Simulation summary

Task: estimate the HSE06 ΔSCF on r2SCAN+rVV10 geometries result for a surface Y atom (bonded to 5 O, and to O of the adsorbate; 1.0 Å below the adsorbate-free surface's top heavy atom; one of 3 alike) beside reacted HCOOH (split into CHO2 (on Y) and H (on O)) on bare bixbyite Y2O3(111) (coverage 0.52 per nm²) (remark: its lab check passed, but had no case like this; its calibration, in a metal, may not carry over; other products may be lower; less sure for a transition metal in a compound).
Answer: Y 3d5/2 BE (vs. E$_{vac}$ of the adsorbate-free surface, one-point calibration to experiment) 161.19 eV